First-principles data

Q: What does GGA-PBE give for the (100) surface of ZrNiSi2 (#31) (3.9 Å thick film)?
A: The surface energy is 1.5 J/m2.

Q: What does MACE-MPA-0 (machine-learned potential) give for Ni6AuCu2Sn3 (#164)?
A: The formation energy is -0.1 eV/atom.

Q: What does LDA give for the (001) surface of CsSbO2 (#15) (7.1 Å thick film)?
A: The calculated band gap is 2.4 eV.

Task: estimate the r²SCAN result for Mo3S4Se2 (#8) (remark: doubtful: it includes the strain energy of another functional's geometry).
Answer: formation energy -0.9 eV/atom

Q: What does rVV10 give for PbCdSSe (#156)?
A: The electron effective mass is 0.27 m_e.

Task: estimate the MACE-MPA-0 (machine-learned potential) result for a neutral Ti-on-Zr antisite in ZrTiNbN3 (Imm2) (30-atom cell, from the pure elements).
Answer: formation energy -0.1 eV

Q: What does MACE-MPA-0+D3(BJ) (machine-learned potential) give for a neutral N vacancy (next to 2 Al and 4 Sc) in ScAlN2 (P4/mmm) (32-atom cell, from the pure elements)?
A: The formation energy is 2.9 eV.

Q: What does GGA-PBEsol give for SnSi3O8 (C2)?
A: The lattice constant a is 7.216 Å, the lattice constant b is 7.178 Å, the lattice constant c is 7.232 Å, the density is 2.934 g/cm³, the mean distance to the nearest neighbour is 1.652 Å and the mean distance from Sn to its 4 nearest neighbours is 1.944 Å.

Task: estimate the vdW-DF-C09 result for the (100) surface of ordered Hf0.5Zr0.5Si2 (#51) (7.3 Å thick film).
Answer: density of states within about 0.2 eV of the Fermi level 0.414 states/eV per atom

Q: What does SevenNet-0 (machine-learned potential) give for the (11-20) surface of ordered Mg0.5Zn0.5O (#160) (8.1 Å thick film)?
A: The surface energy is 1.1 J/m2.

Task: estimate the HSE result for a neutral fluorine interstitial defect in 2H graphite (C) (48 atoms/cell).
Answer: calculated gap between filled and empty levels 0.000 eV

Q: What does GGA-PBEsol give for orthorhombic PtSi (Pnma)?
A: The density of states within about 0.2 eV of the Fermi level is 0.222 states/eV per atom.

Q: What does r²SCAN give for an isolated sheet of Hf3ZrSe5S3?
A: The formation energy is -1.6 eV/atom.

Task: estimate the HSE06@PBE result for an isolated sheet of Sb4SSe3Te2 (#8) (1 monolayer).
Answer: calculated band gap 1.2 eV

Task: estimate the HSE result for MgRuO3 (#161).
Answer: largest spin moment on one atom 1.530 μB

Task: estimate the LDA result for the (001) surface of baddeleyite-type NbNO (5.1 Å thick film) (remark: doubtful: it includes the strain energy of another functional's geometry).
Answer: surface energy 1.9 J/m2

Task: estimate the RPBE result for a sheet of ZrSnSe3S.
Answer: work function 5.8 eV

Task: estimate the GGA-PBE result for the (110) surface of B2 HfRu (Pm-3m) (6.9 Å film).
Answer: density of states within about 0.2 eV of the Fermi level 0.672 states/eV per atom

Task: estimate the r²SCAN result for FeTeS (#31) (remark: without LO-TO splitting).
Answer: highest zone-center phonon 350 cm-1

Q: What does PET-OMAD-S (machine-learned potential) give for ScVSiGe (#26)?
A: The shear modulus (Hill average) is 74.06 GPa and the Young's modulus (Hill average) is 186.2 GPa.

Q: What does r²SCAN give for a neutral Ti vacancy in KLaTi2O6 (P4/mmm) (40-atom cell)?
A: The net spin moment of the cell is 4 μB and the largest spin moment on one atom is 0.576 μB.

Task: estimate the r²SCAN result for a (001) slab of TiC (thickness: approx. 13 Å).
Answer: work function 4.6 eV

Task: estimate the LDA result for ordered PbSe0.75S0.25 (#221) (remark: doubtful: it includes the strain energy of another functional's geometry).
Answer: energy of mixing from PbS and PbSe in the Fm-3m structure 9.503 meV/atom

Q: What does EAM (force field) give for CoAg2Cu (#12) (remark: without LO-TO splitting)?
A: The highest zone-center phonon is 225 cm-1.